Calculated properties

Formula & Symmetry & Functional & T$_{c}$ (anisotropic Eliashberg, r2SCAN) [K] \\
\hline
Ta3Mo & Immm & anisotropic Eliashberg theory in r2SCAN & 2.1 \\